Q: What does r2SCAN+rVV10 give for a 2D form of monoclinic V2MnBr6 (space group C2/m) (2-layer slab) (remark: not the ground state)?
A: The E_vac − E_VBM is 5.29 eV.

Task: estimate the r2SCAN+D3(BJ) result for a 2D form of monoclinic SnSSe (space group C2/c) (2-layer slab).
Answer: E_vac − E_VBM 6.59 eV